DFT results

| Crystal | Space group | System | Method | Remark | Result | measured |
|---|---|---|---|---|---|---|
| Co₃AsTe₄ | I4̄2m | - | PET-OMat-S (machine-learned potential) | - | volume 25 A^3/atom | - |
| La₂YScO₆ | P6̄m2 | - | DFT (LDA) | - | mean electronic dielectric constant ε∞ 3.849; long-wavelength refractive index n∞ averaged over polarisation directions 1.962; double refraction (ne − no) 0.276 | - |
| Ag2ZnTiTe4 | I-4 | - | DFT (PBEsol) | - | formation enthalpy -0.2 eV/atom | - |
| Nb4B2SnTe | P-6m2 | -2.4% uniaxial strain along [11-20] | MACE-MPA-0 (machine-learned potential) | without LO-TO splitting | highest Γ-point phonon frequency 480 cm⁻¹ | - |
| LuBr2Cl | P1 | - | rVV10 | - | volume 31 A^3/atom | - |
| Al₂ZrN₂ | R3̄m | - | r2SCAN+D3(BJ) | - | formation enthalpy -1.2 eV/atom | - |
| AlSiP | P3m1 | - | GW (G₀W₀@PBE) | - | computed band gap 1.6 eV | - |
| BaPt₂Zn₃ | P6/mmm | - | PET-MAD-S 1.6 (machine-learned potential) | - | formation enthalpy -0.6 eV/atom | - |
| TaNb2HfC4 | P3m1 | - | rev-vdW-DF2 | - | volume 13 A^3/atom | - |
| CaAl₂O₄ | P2₁/m | -0.8% (001) biaxial strain | DFT (PBEsol) | - | energy difference ΔE with respect to the unstrained lattice 1.635 meV atom⁻¹; half-trace of the in-plane stress tensor (compression negative) -3.212 GPa | - |
| TiV₂C₂ | Immm | - | PET-OMAD-S (machine-learned potential) | - | minimum optical phonon frequency ω_min at the Γ point (imaginary modes negative) 215.2 cm⁻¹ | - |
| Ruddlesden-Popper Ba2ZrO4 | I4/mmm | +2.25% shear strain between [110] and [001] | hybrid DFT (HSE06) | doubtful: two programs disagree under PBEsol | minimum distance from Ba to its nearest neighbors 2.623 angstrom | - |
| Al6P3AsSb2 | P3m1 | +1% uniaxial strain along [0001] | revTPSS | - | energy difference ΔE with respect to the unstrained lattice 0.956 meV atom⁻¹; σ (uniaxial, tension positive) 1.317 GPa | - |
| Zr2AgAl | P4/mmm | - | AM05 | - | DOS near EF (about ±0.2 eV) 0.794 states/eV per atom; Fermi velocity averaged over the Fermi surface 3.635 10⁵ m/s | - |
| Rh2Ni | Immm | - | r2SCAN+rVV10 | - | DOS near EF (about ±0.2 eV) 1.611 states/eV per atom; Fermi velocity averaged over the Fermi surface 2.782 10⁵ m/s | - |
| Mg₂TaPt₃ | P4/mmm | - | MACE-MPA-0 (machine-learned potential) | - | formation enthalpy -0.8 eV/atom | - |
| TaCo2B2 | I4/mmm | -0.75% biaxial strain in the (110) plane | DFT (r2SCAN) | - | computed band gap 0.0 eV | - |
| ZrWV₄ | F4̄3m | - | AM05 | - | DOS near EF (about ±0.2 eV) 1.538 states/eV per atom | - |
| Sb | C2/m | - | HISS | - | computed band gap 0.0 eV | Sb (amorphous): band gap 0.1 eV |
| LaYPtZn | Amm2 | - | PET-MAD-S 1.6 (machine-learned potential) | - | bulk modulus B0 65 GPa | - |
| AgCo₄Sn | F4̄3m | - | DFT (PBEsol) | - | magnetic moment 1.0 μB per atom | - |
| MgNi₂Al | Fm3̄m | - | PET-OMAD-S (machine-learned potential) | - | volume 13 A^3/atom | - |
| GaSbTeO₆ | P312 | - | DFT (LDA) | doubtful: it relaxed to a cell whose proportions differ from the given one's by over 8% | bulk modulus B0 64 GPa | - |
| MoAlB₄ | P6/mmm | - | MACE-MPA-0 (machine-learned potential) | - | volume 9 A^3/atom | - |